DFT results

PBEsol run on anatase modification of TiO2, (101) layer biaxially strained by -0.5%, C2/m space group (remark: not checked against measurements) finished: ΔE_strain relative to the unstrained structure = 1.5 meV per formula unit, average in-plane stress σ_avg (> 0 for tension) = -1.4 GPa